Within CCSD(T)//ωB97X-D3(BJ), the gas-phase dissociative ionization e⁻ + Mn(O2CH)2 → Mn(O2CH) + O2CH⁺ (rearranged) + 2 e⁻ (remark: not checked against measurements) is found to have a thermochemical reaction threshold ΔE(0 K) of 12.53 eV.
the gas-phase dissociative ionization e⁻ + CoCp(vtms) → Co(vtms) + Cp⁺ + 2 e⁻ (vtms: vinyltrimethylsilane) was studied in PBE0-D3(BJ)//ωB97X-D3(BJ) (remark: not checked against measurements; a ground state's spin is unsure), where its thermochemical reaction threshold ΔE(0 K) equals 12.25 eV.